Computed values

DFT-HSE06 run on monoclinic BaIn2TeSe3 (space group C2, monoclinic) finished: calculated smallest direct gap = 2.709 eV
rev-vdW-DF2 run on tetragonal In2BP3 (space group I-4m2, tetragonal), -2.4% (001) biaxial strain finished: volume = 20.2 Å³ per atom
rVV10 run on trigonal Ti3SeO5 (space group P31m, trigonal) finished: volume = 15.2 Å³ per atom
PBEsol+SOC run on trigonal CdZnTe2 (space group P3m1, trigonal) (remark: doubtful: it includes the strain energy of another functional's geometry) finished: formation energy = -0.35 eV per atom
DFT-r2SCAN run on trigonal PbCdSSe (space group P3m1, trigonal) finished: formation energy = -0.69 eV per atom
DFT (LDA) run on Hf3VO8 (space group Immm) (remark: doubtful: it includes the strain energy of another functional's geometry) finished: energy of mixing from VO2 and HfO2 in the P42/mnm structure = 74.44 meV/atom
RPA@r2SCAN run on monoclinic ZnAl2GeN4 (space group Pm, monoclinic) finished: formation energy = -0.92 eV per atom
PBEsol+U+SOC run on Cu2CoBr4 (space group I-42m) finished: magnetic moment = 0.43 μB per atom
r2SCAN-L run on trigonal ScMoSnN (space group P-3m1, trigonal) finished: volume = 16.0 Å³ per atom
DFT-r2SCAN run on orthorhombic IrAsTe (space group Pmn2_1, orthorhombic) finished: volume = 20.7 Å³ per atom
rVV10 run on tetragonal Mn5SbTe2 (space group I4/mmm, tetragonal) finished: bulk modulus = 56 GPa
DFT-r2SCAN run on rhombohedral InGeTe2 (space group R-3m, rhombohedral), (0001) biaxial strain, ε∥ = +3%, ε⊥ = 0 (remark: without LO-TO splitting) finished: highest zone-center phonon = 133 cm⁻¹
evGW0@r2SCAN run on trigonal WMo3SSe7 (space group P3m1, trigonal), pressurized to 3 GPa finished: calculated smallest direct gap = 1.490 eV
HLE17 run on hexagonal Mg3ZnO4 (space group P-6m2, hexagonal) finished: calculated band gap = 3.84 eV
MACE-MPA-0 (machine-learned potential) run on tetragonal In3BP4 (space group P-4m2, tetragonal) finished: elastic constant C44 = 34.91 GPa, Poisson's ratio (Hill average) = 0.335, Vickers hardness (empirical estimate) = 4.224 GPa, longitudinal speed of sound in a polycrystal = 5.054 km/s, transverse speed of sound in a polycrystal = 2.515 km/s, elastic Debye temperature = 297.7 K
DFT-r2SCAN run on monoclinic Ti6TaMoGe4 (space group C2/m, monoclinic) finished: volume = 15.7 Å³ per atom
DFT-r2SCAN run on tetragonal Ti4Pt4SnSi3 (space group I-42m, tetragonal) finished: hole mass (harmonic mean over directions) = 0.699 m_e
PET-MAD-S 1.6 (machine-learned potential) run on monoclinic Mg2Y2Cu2As3P (space group Cm, monoclinic) finished: lowest optical phonon at the zone centre (negative if imaginary) = 58.06 cm⁻¹
DFT-PBEsol run on beta-HgS (space group F-43m, cubic), uniaxial strain ∥ [001]: +1% finished: energy relative to the unstrained cell = 0.139 meV/atom, uniaxial stress, positive in tension = 0.225 GPa
BEEF-vdW run on monoclinic La2YLuPSbBi2 (space group Pm, monoclinic) finished: formation energy = -1.05 eV per atom
DFT-HSE06 run on orthorhombic IrGe2 (space group Pnnm, orthorhombic) finished: lowest optical phonon at the zone centre (negative if imaginary) = 66.90 cm⁻¹
DFT-PBEsol run on CrCu5 (space group P4/mmm) (remark: not the ground state; doubtful) finished: lowest optical phonon at the zone centre (negative if imaginary) = 91.31 cm⁻¹
rigid-ion Morse (force field) run on trigonal Ba2SrZr3O9 (space group P3m1, trigonal) (remark: doubtful) finished: shear modulus (Hill average) = 102.6 GPa, Young's modulus (Hill average) = 258.7 GPa, elastic constant C11 = 310.6 GPa, elastic constant C12 = 103.9 GPa, elastic constant C13 = 127.7 GPa, elastic constant C33 = 285.2 GPa
DFT-PBEsol run on Li2Cu2TiS4 (space group I-42m) finished: electron effective mass = 1.70 electron masses